Calculated properties

With DFT-PBEsol, we obtain for Hf2N2Te [P-3m1] a net magnetic moment μ of 0.00 μB/atom.
Calculations on Nb2Be17 [R-3m] with r²SCAN-L yield a net magnetic moment μ of 0.00 μB/atom.
Calculations on CsTa2S4 [Pmmn] with DFT-r2SCAN yield a net magnetic moment μ of 0.00 μB/atom.
With DFT-HSE06, we obtain for Zn2Ta2NF11 [C2/c] a net magnetic moment μ of 0.00 μB/atom.